First-principles data

Task: estimate the non-SCC DFTB+LJ (tight binding) result for h-BN ((0001)-plane biaxial strain: +3%, cell clamped out of plane).
Answer: computed band gap 3.32 eV
In the lab, unstrained BN (hexagonal, P63/mmc) shows a band gap of 6.0 eV (direct).